Co4GeAs3 [Pm] by DFT (r2SCAN) => mean Bader basin volume V_Bader of Co 10.8 Å³, mean Bader basin volume V_Bader of Ge 14.2 Å³, mean Bader basin volume V_Bader of As 15.6 Å³